Calculated properties

Ni3Ga7 (Im-3m), neutral Ni interstitial, 40-atom cell, Ga-rich by PET-OMat-S (machine-learned potential) → formation energy 1.0 eV